Calculated properties

We ran r²SCAN on Ca on Hf's site next to a vacancy of O in monoclinic HfO2 (P21/c) and found that its (−1/0) acceptor level above the valence band is 3.49 eV and its (−2/−1) double acceptor level above the valence band is 4.19 eV.